crystal	symmetry	system	functional	heat of formation [eV atom⁻¹]
LaSc(BO3)2	R-3	no spin	r²SCAN	-3.3
RbNaPbSe2	I-4m2	-	r2SCAN+rVV10	-0.9